Calculated properties

crystal  symmetry  case  theory  remark  result
strontium carbonate (001) [Pnma] on SnF₃(111) [Fm-3m]  -  -  r2SCAN+rVV10 with HSE06 band edges  -  ΔEv (SrCO₃ relative to SnF₃) -0.113 eV; ΔEc (SrCO₃ relative to SnF₃) 2.32 eV
gold(111)/yttrium orthosilicate (001) interface  -  -  r2SCAN+rVV10  this method failed a lab check: a work of adhesion's change between two substrates  ideal work of separation (W_sep) 0.760 J/m2; work of adhesion Wad (at most 2γ_metal) 0.764 J/m2; contact angle 112 deg
Co₂AlSi₂(0001) [P-3m1] grown on sodium sulfide (111) [Fm-3m]  -  -  r2SCAN+rVV10  -  closest atomic contact across the interface 2.83 angstrom; interface dipole potential 1.50 eV
R-3m SmSI(0001) on R-3m NaScO2(10-14)  -  -  r2SCAN+rVV10 with HSE06 band edges  4f levels left out  ΔEv (SmSI relative to NaScO₂) -0.581 eV; ΔEc (SmSI relative to NaScO₂) -3.19 eV
CuCaGe₂  Cmcm, orthorhombic  (1 3 1) surface  r²SCAN  -  work function 3.86 eV
Fm-3m Au(111) on P-3m1 AgScSe2(10-10)  -  -  r2SCAN+rVV10  this method failed a lab check: work of separation  separation work 1.14 J/m2
platinum(111) [Fm-3m] grown on gallium phosphate (0001) [P3₁21]  -  -  r2SCAN+rVV10  -  closest atomic contact across the interface 2.09 angstrom; interface dipole potential -1.08 eV
tantalum disulfide (0001) [P6₃/mmc] grown on sodium bifluoride (01-12) [R-3m]  -  -  r2SCAN+rVV10  -  closest atomic contact across the interface 3.02 angstrom; interface dipole potential -0.00676 eV
RbTmO₂(10-11) [R-3m] grown on yttrium scandate (100) [Pnma]  -  -  r2SCAN+rVV10  -  separation work 1.04 J/m2; closest atomic contact across the interface 2.09 angstrom; interface dipole potential -2.75 eV
film of trichromium silicide on InAlAs₂(110)  -  -  r2SCAN with HSE06 band edges  this method failed a lab check: a barrier's change between two contacts on one III–V crystal; this method failed a lab check: a barrier's change between two nitrides or other such compounds on Si or Ge  electron Schottky barrier 0.190 eV; hole Schottky barrier 1.17 eV
Ni3FeS4  P-43m  -  r2SCAN+rVV10  -  r2SCAN+rVV10 work of adhesion Wad with Zn(0001) 1.35 J/m2
PdSeS bilayer  -  -  r2SCAN+rVV10  this method failed a lab check: work of separation  interfacial work of separation 0.407 J/m2